DFT results

We ran r²SCAN on SnO in Pmn2<sub>1</sub> (+5.4% [001]/[010] shear strain) and found that its hole mass (harmonic mean over directions) is 0.715 m_e.
When CrTeBr in C2/m is calculated with rVV10, the hole mass (harmonic mean over directions) is 0.581 m_e, the shear modulus (Hill average) is 15.16 GPa, the Young's modulus (Hill average) is 38.62 GPa, the largest spin moment on one atom is 3.116 μB and the Poisson's ratio (Hill average) is 0.274.